DFT results

| formula | space group | theory | computed band gap [eV] |
|---|---|---|---|
| intermetallic Ba5SnBi2 | Pnma, no. 62 | HSE06 | 0.8 |
| K2TlAsCl6 | R3 | HSE06 | 2.9 |